- the aqueous cleavage of the Si-Si bond of Si(OH)3-Si(SiH3)3 (a cluster model of silicon) by OH⁻, 3 further explicit waters, etchant at 1 mol/L, associative path: PBE0-D3(BJ)/SMD//B3LYP-D4 (remark: this method missed its lab check; the change with temperature is unreliable) log10 of the Eyring rate constant per bond (s⁻¹) at 80 °C and 1 M etchant 3.3
- Si-N bond cleavage in Si(NHSiH$_{3}$)$_{2}$(OH)-NHSiH$_{3}$ (silicon nitride cluster model) by HO$_{2}$⁻ in water, O-O bond of HO$_{2}$⁻ retained, with 3 extra explicit water molecules and 1 M etchant, via an associative route: ωB97M-V/C-PCM//B3LYP-D4 (remark: this method missed its lab check; the change with temperature is unreliable; ωB97M-V's Si-N barriers are far below those from measured etch rates) log10 of the Eyring rate constant per bond (s⁻¹) at 80 °C and 1 M etchant 3.9
- SiH(OH)$_{2}$-GeH$_{3}$ + HF$_{2}$⁻ + NH$_{4}$⁺ reaction (aqueous, Si-Ge cleavage, SiGe cluster model), with 3 extra water molecules treated explicitly, 1 mol L⁻¹ preassembled etchant, via an associative pathway: r²SCAN-D4/SMD//B3LYP-D4 (remark: this method missed its lab check; the change with temperature is unreliable; ωB97M-V's barriers for Ge and SiGe are far above those from measured etch rates) log10 k (Eyring, per bond, k in s⁻¹, 80 °C, 1 M preassociated etchant) 4.4
- Si-Si scission by HF(aq) (Si model cluster: Si(OH)$_{3}$-SiH(SiH$_{3}$)$_{2}$), with 3 extra explicit water molecules and 1 M etchant, via an associative route: r²SCAN-D4/SMD//B3LYP-D4 (remark: this method missed its lab check; the change with temperature is unreliable) log10 of the Eyring rate constant per bond (s⁻¹) at 80 °C and 1 M etchant 2.8
- aqueous Ga(OH)F(H$_{2}$O)-NHGa(OH)$_{2}$(H$_{2}$O) + HF + H$_{3}$O⁺ reaction (Ga–N cleavage, GaN cluster model), via initial addition of the incoming ligand to the metal, 1 M etchant as a preformed complex, 3 added explicit waters: ωB97M-V/C-PCM//B3LYP-D4 (remark: this method missed its lab check; the change with temperature is unreliable; the metal has fewer neighbors than in many solids, so may react far more easily than its film; the metal may hold too few waters; ωB97M-V's barriers on metals are below measured ones; forms with a further bridge, which can be much lower, were left out) log10 k (Eyring, per bond, k in s⁻¹, 80 °C, 1 M preassociated etchant) 0.8
- OH⁻ + N(CH$_{3}$)$_{4}$⁺ cleavage of SiH$_{3}$-H at its Si-H bond in water, with 3 extra water molecules treated explicitly, 1 mol L⁻¹ preassembled etchant, via an associative pathway: ωB97M-V/C-PCM//B3LYP-D4 (remark: this method missed its lab check; the change with temperature is unreliable; rough, as its top isn't a saddle) log10 k (Eyring, per bond, k in s⁻¹, 80 °C, 1 M preassociated etchant) 4.8
- Si–H bond-breaking reaction of the model silicon cluster SiH(SiH$_{3}$)F-H with water in the aqueous phase, microsolvated by 3 additional waters, in pure water, associative channel: LC-ωPBE-D3(BJ)/SMD//B3LYP-D4 (remark: this method missed its lab check; the change with temperature is unreliable) lg(k/s⁻¹) per bond from Eyring theory in pure H2O at 80 °C 1.1, lg(k/s⁻¹) per bond from Eyring theory in pure H2O at 160 °C 2.0
- Si-Cl scission by OH⁻ (aq., Si(SiH$_{3}$)$_{3}$-Cl cluster for post-halogen-etch Si), microsolvated with 1 extra H2O, 1 mol·L⁻¹ etchant, adduct-free direct route: r²SCAN-D4/SMD//B3LYP-D4 (remark: this method missed its lab check; the change with temperature is unreliable; rough, as its top isn't a saddle; with so few waters the barrier may be far off) log10 of the Eyring rate constant per bond (s⁻¹) at 80 °C and 1 M etchant 7.4
- the aqueous cleavage of the Ta-O bond of TaO(OH)2-OTaO(OH)2 (a cluster model of Ta2O5) by acid hydrolysis with H3O⁺, 6 further explicit waters, etchant at 1 mol/L, hydrolysis: PBE0-D3(BJ)/SMD//B3LYP-D4 (remark: this method missed its lab check; the change with temperature is unreliable; the metal has fewer neighbors than in many solids, so may react far more easily than its film; the metal may hold too few waters; ωB97M-V's barriers on metals are below measured ones; forms with a further bridge, which can be much lower, were left out) log10 of the Eyring rate constant per bond (s⁻¹) at 80 °C and 1 M etchant 4.0, log10 of the Eyring rate constant per bond (s⁻¹) at 160 °C and 1 M etchant 5.6
- acid hydrolysis of the Si-C bond of SiF$_{3}$-C$_{2}$H$_{5}$ by H$_{3}$O⁺ in water (cluster model of an as-deposited or plasma-treated low-k film), with 3 extra explicit water molecules and 1 M etchant, via an associative route: PBE0-D3(BJ)/SMD//B3LYP-D4 (remark: this method missed its lab check; the change with temperature is unreliable; probably too high, as the hydronium must stay beside the bond) log10 of the Eyring rate constant per bond (s⁻¹) at 80 °C and 1 M etchant -14.9, log10 of the Eyring rate constant per bond (s⁻¹) at 160 °C and 1 M etchant -11.8
- Si-N bond breaking by H$_{3}$PO$_{4}$(aq) in a cluster model of polysilazane or H-rich silicon nitride (SiH$_{3}$-NHSiH$_{3}$), with 3 extra explicit water molecules and 1 M etchant, via an associative route: LC-ωPBE-D3(BJ)/SMD//B3LYP-D4 (remark: this method missed its lab check; the change with temperature is unreliable; rough, as its top isn't a saddle; ωB97M-V's Si-N barriers are far below those from measured etch rates) log10 of the Eyring rate constant per bond (s⁻¹) at 80 °C and 1 M etchant 3.3, log10 of the Eyring rate constant per bond (s⁻¹) at 160 °C and 1 M etchant 3.2
- HF-induced Ge-Ge bond breaking in Ge(GeH$_{3}$)(OH)$_{2}$-GeH$_{3}$ (a germanium cluster model) in water, with 2 extra water molecules treated explicitly, 1 mol L⁻¹ etchant, direct pathway involving no adduct: PBE0-D3(BJ)/SMD//B3LYP-D4 (remark: this method missed its lab check; the change with temperature is unreliable; ωB97M-V's barriers for Ge and SiGe are far above those from measured etch rates) log10 of the Eyring rate constant per bond (s⁻¹) at 80 °C and 1 M etchant -9.2
- Zr-O bond breaking by H2O in the water-solvated Zr(OH)$_{3}$-OZr(OH)$_{3}$ cluster model of ZrO$_{2}$, hydrolysis in pure H₂O, 4 explicit waters in addition to the reactants: LC-ωPBE-D3(BJ)/SMD//B3LYP-D4 (remark: this method missed its lab check; the change with temperature is unreliable; the metal has fewer neighbors than in many solids, so may react far more easily than its film; the metal may hold too few waters; ωB97M-V's barriers on metals are below measured ones; forms with a further bridge, which can be much lower, were left out) lg(k/s⁻¹) per bond from Eyring theory in pure H2O at 80 °C 5.3, lg(k/s⁻¹) per bond from Eyring theory in pure H2O at 160 °C 6.7
- the aqueous cleavage of the Hf-O bond of Hf(OH)3-OHf(OH)3 (a cluster model of HfO2) by HF2⁻, no further explicit waters, etchant at 1 mol/L, a path on which the metal first binds the new group: PBE0-D3(BJ)/SMD//B3LYP-D4 (remark: this method missed its lab check; a lower path may exist; the metal has fewer neighbors than in many solids, so may react far more easily than its film; the metal may hold too few waters; with so few waters the barrier may be far off; ωB97M-V's barriers on metals are below measured ones; forms with a further bridge, which can be much lower, were left out) log10 of the Eyring rate constant per bond (s⁻¹) at 25 °C and 1 M etchant 2.9
- cleavage of the Sn–O bond by HCl in water for the SnF$_{3}$-OSn(OH)$_{3}$ cluster model of SnO$_{2}$, via initial addition of the incoming ligand to the metal, 1 M etchant as a preformed complex, 3 added explicit waters: ωB97M-V/C-PCM//B3LYP-D4 (remark: this method missed its lab check; the change with temperature is unreliable; the metal has fewer neighbors than in many solids, so may react far more easily than its film; the metal may hold too few waters; ωB97M-V's barriers on metals are below measured ones; forms with a further bridge, which can be much lower, were left out) log10 k (Eyring, per bond, k in s⁻¹, 80 °C, 1 M preassociated etchant) 1.9
- aqueous-phase oxidation of the Ge-Ge bond of Ge(SiH$_{3}$)$_{2}$(OH)-GeH$_{3}$ (SiGe cluster model) by PAA, etchant conc. 1 M, single-step oxidation, 3 added explicit H₂O: ωB97M-V/SMD//B3LYP-D4 (remark: this method missed its lab check; the change with temperature is unreliable; ωB97M-V's barriers for Ge and SiGe are far above those from measured etch rates) log10 of the Eyring rate constant per bond (s⁻¹) at 80 °C and 1 M etchant -7.1
- Si-Si bond breaking in Si(OH)F-Si by H2O with H$_{3}$PO$_{4}$ assistance, edge site, ten-atom Si cage with H termination, (100)-face cluster model, aqueous, with 3 extra explicit water molecules and 1 M etchant, via an associative route: r²SCAN-D4/SMD//B3LYP-D4 (remark: this method missed its lab check; the change with temperature is unreliable) log10 of the Eyring rate constant per bond (s⁻¹) at 80 °C and 1 M etchant -0.7, log10 of the Eyring rate constant per bond (s⁻¹) at 160 °C and 1 M etchant -0.2
- the aqueous oxidation of the Si-Si bond of Si(OH)3-Si(GeH3)3 (a cluster model of SiGe) by HO2⁻, 3 further explicit waters, etchant at 1 mol/L, multistep oxidation: r²SCAN-D4/SMD//B3LYP-D4 (remark: this method missed its lab check; the change with temperature is unreliable) log10 of the Eyring rate constant per bond (s⁻¹) at 80 °C and 1 M etchant 6.2
- the aqueous cleavage of the Si-Si bond of SiHF2-SiH3 (a cluster model of silicon) by NH2O⁻, 3 further explicit waters, etchant at 1 mol/L, associative path: r²SCAN-D4/SMD//B3LYP-D4 (remark: this method missed its lab check; the change with temperature is unreliable) log10 of the Eyring rate constant per bond (s⁻¹) at 80 °C and 1 M etchant 5.7
- the aqueous cleavage of the Ge-Ge bond of Ge(GeH3)2(OH)-GeH3 (a cluster model of germanium) by water (helped by H3PO4), 3 further explicit waters, etchant at 1 mol/L, direct path with no adduct: ωB97M-V/C-PCM//B3LYP-D4 (remark: this method missed its lab check; the change with temperature is unreliable; ωB97M-V's barriers for Ge and SiGe are far above those from measured etch rates) log10 of the Eyring rate constant per bond (s⁻¹) at 80 °C and 1 M etchant -13.0, log10 of the Eyring rate constant per bond (s⁻¹) at 160 °C and 1 M etchant -10.2
- H$_{3}$PO$_{4}$-mediated water attack that cleaves the Si–O bond of Si(CH$_{3}$)$_{2}$F-OSiH$_{3}$ (a molecular model of a low-κ organosilicate) in aqueous solution, with 3 extra explicit water molecules and 1 M etchant, via an associative route: PBE0-D3(BJ)/SMD//B3LYP-D4 (remark: this method missed its lab check; the change with temperature is unreliable) log10 of the Eyring rate constant per bond (s⁻¹) at 80 °C and 1 M etchant -1.5, log10 of the Eyring rate constant per bond (s⁻¹) at 160 °C and 1 M etchant -0.8
- Y-O bond breaking by HF$_{2}$⁻(aq) in Y$_{2}$O$_{3}$ modeled as an Y(OH)$_{2}$(H$_{2}$O)-OY(OH)$_{2}$(H$_{2}$O) cluster, microsolvated by 3 extra waters, 1 mol/L etchant, metal binds the entering ligand first: PBE0-D3(BJ)/SMD//B3LYP-D4 (remark: this method missed its lab check; the change with temperature is unreliable; the metal has fewer neighbors than in many solids, so may react far more easily than its film; the metal may hold too few waters; ωB97M-V's barriers on metals are below measured ones; forms with a further bridge, which can be much lower, were left out) log10 of the Eyring rate constant per bond (s⁻¹) at 80 °C and 1 M etchant 8.3
- oxidation of the Si-Ge bond of SiH$_{3}$-GeH$_{3}$, a molecular model of SiGe, by CH₃C(O)OOH with HF in aqueous solution, one-step oxidation by 1 molar preassociated etchant with 3 added explicit waters: LC-ωPBE-D3(BJ)/SMD//B3LYP-D4 (remark: this method missed its lab check; the change with temperature is unreliable; ωB97M-V's barriers for Ge and SiGe are far above those from measured etch rates) log10 k (Eyring, per bond, k in s⁻¹, 80 °C, 1 M preassociated etchant) -8.7
- reaction of H$_{3}$O⁺(aq) with the CdSe model cluster Cd(OH)(H$_{2}$O)$_{2}$-SeH that hydrolyzes the Cd–Se bond, 3 additional explicit water molecules, 1 M etchant, hydrolysis: PBE0-D3(BJ)/SMD//B3LYP-D4 (remark: this method missed its lab check; the change with temperature is unreliable; a structure keeps a stray imaginary mode; the metal has fewer neighbors than in many solids, so may react far more easily than its film; the metal may hold too few waters; ωB97M-V's barriers on metals are below measured ones) log10 of the Eyring rate constant per bond (s⁻¹) at 80 °C and 1 M etchant 5.2, log10 of the Eyring rate constant per bond (s⁻¹) at 160 °C and 1 M etchant 6.7
- the aqueous cleavage of the Si-N bond of Si(NHSiH3)F2-NHSiH3 (a cluster model of silicon nitride) by F⁻ with NH4⁺, 3 further explicit waters, etchant at 1 mol/L, its parts already together, associative path: ωB97M-V/C-PCM//B3LYP-D4 (remark: this method missed its lab check; the change with temperature is unreliable; a lower path may exist; ωB97M-V's Si-N barriers are far below those from measured etch rates) log10 k (Eyring, per bond, k in s⁻¹, 80 °C, 1 M preassociated etchant) 5.2
- cleavage of the Sc–N bond by H$_{3}$PO$_{4}$ in water for the Sc(OH)$_{2}$(H$_{2}$O)-NHSc(OH)$_{2}$(H$_{2}$O) cluster model of ScN, microsolvated by 3 extra waters, 1 mol/L etchant, metal binds the entering ligand first: PBE0-D3(BJ)/SMD//B3LYP-D4 (remark: this method missed its lab check; the change with temperature is unreliable; the metal has fewer neighbors than in many solids, so may react far more easily than its film; the metal may hold too few waters; ωB97M-V's barriers on metals are below measured ones; forms with a further bridge, which can be much lower, were left out) log10 of the Eyring rate constant per bond (s⁻¹) at 80 °C and 1 M etchant 3.5, log10 of the Eyring rate constant per bond (s⁻¹) at 160 °C and 1 M etchant 5.2
- NH$_{3}$-mediated Si–Ge bond hydrolysis in Si(GeH$_{3}$)$_{3}$–GeH$_{3}$ (SiGe cluster model) in water, with 3 extra explicit water molecules and 1 M etchant, via an associative route: LC-ωPBE-D3(BJ)/SMD//B3LYP-D4 (remark: this method missed its lab check; the change with temperature is unreliable; ωB97M-V's barriers for Ge and SiGe are far above those from measured etch rates) log10 of the Eyring rate constant per bond (s⁻¹) at 80 °C and 1 M etchant -4.1
- the aqueous cleavage of the Ge-Si bond of Ge(OH)-Si at a corner of a ten-atom cage cut from silicon and capped with H, as on a (111) face, with Si elsewhere (a cluster model of SiGe) by water, 3 further explicit waters, in pure water, direct path with no adduct: ωB97M-V/C-PCM//B3LYP-D4 (remark: this method missed its lab check; the change with temperature is unreliable; ωB97M-V's barriers for Ge and SiGe are far above those from measured etch rates) lg(k/s⁻¹) per bond from Eyring theory in pure H2O at 80 °C -12.5, lg(k/s⁻¹) per bond from Eyring theory in pure H2O at 160 °C -9.3
- Ti–N bond cleavage in TiF$_{3}$-NH$_{2}$ (a cluster model of an oxidized titanium nitride surface) by OH⁻ in aqueous solution, 3 additional explicit water molecules, 1 M etchant, hydrolysis: PBE0-D3(BJ)/SMD//B3LYP-D4 (remark: this method missed its lab check; the change with temperature is unreliable; the metal has fewer neighbors than in many solids, so may react far more easily than its film; the metal may hold too few waters; ωB97M-V's barriers on metals are below measured ones) log10 of the Eyring rate constant per bond (s⁻¹) at 80 °C and 1 M etchant 7.8
- the aqueous oxidation of the Si-Si bond of SiH(SiH3)(OH)-SiH3 (a cluster model of silicon) by H2O2 with F⁻, 3 further explicit waters, etchant at 1 mol/L, its parts already together, multistep oxidation: r²SCAN-D4/SMD//B3LYP-D4 (remark: this method missed its lab check; the change with temperature is unreliable) log10 k (Eyring, per bond, k in s⁻¹, 80 °C, 1 M preassociated etchant) 2.6
- the aqueous cleavage of the Si-H bond of Si(OH)3-H by OH⁻ with N(CH3)4⁺, 3 further explicit waters, etchant at 1 mol/L, its parts already together, associative path: PBE0-D3(BJ)/SMD//B3LYP-D4 (remark: this method missed its lab check; the change with temperature is unreliable; B3LYP-D4 and ωB97M-V disagree, so the saddle may be misplaced) log10 k (Eyring, per bond, k in s⁻¹, 80 °C, 1 M preassociated etchant) 4.5
- aqueous oxidation of the Si-H bond of SiH-H on an edge of a ten-atom cage cut from silicon and capped with H, as on a (100) face (a cluster model of silicon) by ClO⁻, extra explicit H2O: 3, etchant: 1 mol/L, reaction type: multistep oxidation: r²SCAN-D4/SMD//B3LYP-D4 (remark: this method missed its lab check; the change with temperature is unreliable; only the oxidant's O transfer was searched, and its Cl transfer may be much faster) log10 of the Eyring rate constant per bond (s⁻¹) at 80 °C and 1 M etchant 4.7